{"formula": "Ba2Au", "sg": "Fm-3m", "xc": "r2SCAN meta-GGA", "minimum Ba–Au interatomic distance [Å]": 3.43}
{"formula": "Cr2Rh5Ge", "sg": "Pbam", "xc": "r2SCAN meta-GGA", "minimum Rh–Ge interatomic distance [Å]": 2.51, "minimum Cr–Rh interatomic distance [Å]": 2.62}
{"formula": "YMnInSe3", "sg": "Cmcm", "xc": "r2SCAN+rVV10", "bulk/shear modulus ratio": 2.59, "compressional wave velocity [km s⁻¹]": 3.00, "transverse speed of sound [km s⁻¹]": 1.52, "mean sound speed [km s⁻¹]": 1.70, "Debye temp. [K]": 170, "κ_min [W/mK]": 0.38}
{"formula": "Y2RhGa8", "sg": "P4/mmm", "xc": "r2SCAN meta-GGA", "K0 [GPa]": 86}
{"formula": "Ba2Pd2Al", "sg": "R-3m", "xc": "r2SCAN+rVV10", "remark": "elastically unstable", "elastic stiffness constant C11 [GPa]": 64.3, "elastic stiffness constant C12 [GPa]": 22.4, "elastic stiffness constant C13 [GPa]": 5.7, "elastic stiffness constant C33 [GPa]": 33.7, "elastic stiffness constant C44 [GPa]": -2.0, "elastic stiffness constant C14 [GPa]": 0.5}
{"formula": "ordered TiGe0.5Si1.5", "sg": "C2221", "xc": "r2SCAN meta-GGA", "free-carrier plasma frequency [eV]": 5.12, "RMS Fermi velocity [×10⁵ m/s]": 6.33, "ρ·λ [×10⁻¹⁶ Ω m²]": 12.9, "lowest Drude plasma frequency [eV]": 4.96, "Drude plasma energy (maximum over directions) [eV]": 5.33, "figure of merit ρλ along the optimal transport axis [×10⁻¹⁶ Ω m²]": 11.1}
{"formula": "HfCoGa5", "sg": "P4/mmm", "xc": "r2SCAN meta-GGA", "formation energy from the elements [eV atom⁻¹]": -0.34}
{"formula": "C11H16O5", "sg": "P-1", "xc": "r2SCAN+SOC", "SOC-corrected r2SCAN band gap [eV]": 3.80}